First-principles data

## clean InN(11-20), reaction Ga(C2H5)3(g) → Ga(C2H5)2* + C2H5* (dissociative adsorption; Ga(C2H5)2 goes to the N atom and C2H5 to the In atom) at two bonded surface atoms (bare In and bare N), 1.40 nm² cell
r2SCAN+rVV10 results
Ga–N distance for the bond formed in the reaction, in the product: 1.88 Å
C–In distance for the bond formed in the reaction, in the product: 2.18 Å